DFT results

compound  case  functional  remark  result
a-SiO2 surface, OH coverage 4.1 nm⁻²  reaction O-H* + O-Ni(C5H5)* → (O)2Ni* + CpH (later ligand exchange; following O-H* + NiCp2 → O-Ni(C5H5)* + CpH; the grafted Ni is bonded to one O and one OH of the surface), A = 1.45 nm² per surface cell  rev-vdW-DF2//r2SCAN+rVV10  not checked against measurements; one patch of a glass that a learned potential made  ΔE to the non-interacting products (reaction energy) 1.78 eV; surface reaction energy excluding product desorption 0.68 eV; energy required to desorb the gaseous product 1.11 eV
decomposition of surface-bound CH2CHCO to surface-bound CHCHCO and hydrogen adatom on Ni(111)  -  rev-vdW-DF2  not checked against measurements  ΔE of reaction with adsorbates at infinite separation -0.17 eV
the reaction SiBr3CH3* → SiBr3* + CH3* on Si-terminated TiSi(210) (axes b < c < a)  -  r2SCAN+rVV10//rev-vdW-DF2  not checked against measurements  ΔE of reaction with adsorbates at infinite separation -0.66 eV
CuCl dissociation (CuCl* → Cu* + Cl*) on Al-terminated θ-CuAl2(001) carrying 5.5 preadsorbed Cu per square nanometre  in-plane cell area 1.46 nm²  rev-vdW-DF2  this method puts whole depositions too far uphill; an adsorbed state may be short-lived; the surface itself rearranges; the layer has a lower arrangement that the search missed  ΔE of reaction with adsorbates at infinite separation -0.41 eV
bare α-Al2O3(0001)  reaction SiH2(NHtBu)2 → SiH2(NHtBu)* + NHtBu* (dissociative adsorption), in-plane supercell area of 1.37 nm²  rev-vdW-DF2//r2SCAN+rVV10  not checked against measurements; other bonds change too  energy change on forming the product from the separated reactants -3.38 eV
decomposition of HCOOH* into COOH* and H* over Ru(0001) with MeCp preadsorbed at 1.9 × 10¹⁴ cm⁻²  in-plane cell area 1.59 nm²  rev-vdW-DF2  not checked against measurements  ΔE of reaction with adsorbates at infinite separation -0.98 eV
otherwise uncovered silicon (001) surface with 2×1 periodicity  reaction SiHCl2* → SiCl2* + H* (decomposition of an adsorbed fragment; the group's H moves to a surface Si atom that is three or more bonds from its site, and its Si atom bonds to a surface Si atom that is bonded to its site) at neighbouring atoms of two dimers in one row (Si-SiHCl2 and Si-H), A = 2.36 nm² per surface cell  rev-vdW-DF2//r2SCAN+rVV10  not checked against measurements; the reference surface isn't in its lowest form; the reference surface relaxed to a lower form  reaction energy (ΔE_rxn) -0.75 eV; ΔEr to the product at the lowest-energy site found -0.73 eV
surface reaction SiH3SiH2SiH2* → SiH2SiH2* + SiH3* on tetragonal MoSi2(110) (Mo/Si termination)  -  optB88-vdW//rev-vdW-DF2  not checked against measurements; a bond is so stretched that an adsorbate may be little more than its pieces  ΔE of reaction with adsorbates at infinite separation -0.03 eV
(0001) surface of β-Si3N4 with 6.0 NH2 nm⁻² and 6.0 NH nm⁻²  etch step (*N)2Si(OH)2 + H2O(g) + NH3(g) → (*N)Si(OH)3 + *NH + NH3(g) (H2O breaking the Si-N back bond, with NH3 as the proton's relay; once the site has reacted with 1 H2O; the site also has a dative bond to *NH2), surface area of 1.50 nm² per cell  HSE06-D3(BJ)//r2SCAN+rVV10  not checked against measurements; other bonds change too  ΔE_rxn (separated reactants → separated products) -1.43 eV; energy of reaction at the most favorable site found, from isolated reactants to desorbed products -1.47 eV; energy of reaction from the isolated reactants to the adsorbed products, without desorption -1.80 eV; E_des(product) 0.37 eV
the reaction cyclo[CH2CH2CH2CH2CH2CH2CHCH]* → cyclo[CH2CH2CH2CHCH2CH2CHCH]* + H* on Al/Cu-terminated η2-CuAl(001) (axes b < c < a)  -  RPBE//rev-vdW-DF2  not checked against measurements  ΔE of reaction with adsorbates at infinite separation 0.85 eV
vitreous Al2SiO5  reaction Al-O + HBr → Al-Br + H-O of one molecule with one Al-O bond, lowest value found among bonds of this type  PBE0-D3(BJ) on r2SCAN+rVV10 geometries  the same calculation in r2SCAN+rVV10 missed its lab check on reaction energies; a learned potential made the glass; the search is unsure in glasses with a metal  reaction energy relative to the gas-phase molecule and the pristine glass (negative = exothermic) -1.01 eV
hydroxylated monoclinic ZrO2(-111), with 4.5 bridging OH per nm²  reaction O-H* + Si2Cl6 → O-Si(SiCl3)Cl2* + HCl (first ligand exchange; SiCl3 = trichlorosilyl), in-plane supercell area of 1.33 nm²  RPBE//r2SCAN+rVV10  not checked against measurements  ΔE_rxn (separated reactants → separated products) 0.32 eV; energy of reaction ΔEr at the most favourable site studied (reactants and products both separated) 0.54 eV
decomposition of surface-bound CH3CHCH to surface-bound CH2CHCH and hydrogen adatom on Ir(100)  -  rev-vdW-DF2  not checked against measurements  ΔE of reaction with adsorbates at infinite separation -0.63 eV
decomposition of Al(C2H5)F2* to AlF2* + C2H5* on D0₂₃-structured (I4/mmm) ZrAl3(110) with Al termination  -  rev-vdW-DF2  this method puts whole depositions too far uphill  ΔE of reaction with adsorbates at infinite separation 0.45 eV
the reaction Me-amd* → CH3NC(CH3)NCH2* + H* on Ni/Si-terminated NiSi(010) (axes b < a < c)  Me-amd: N,N'-dimethylacetamidinate  optB88-vdW//rev-vdW-DF2  not checked against measurements  ΔE of reaction with adsorbates at infinite separation -0.34 eV
bare wurtzite ZnO(10-10)  reaction WF5* → WF4* + F* (further dissociation; following WF6 → WF5* + F*; the grafted W is bonded to one O of the surface), 1.34 nm² cell  rev-vdW-DF2//r2SCAN+rVV10  not checked against measurements; the initial surface has a lower form  reaction energy (ΔE_rxn) 0.13 eV; ΔEr to the product at the lowest-energy site found -1.16 eV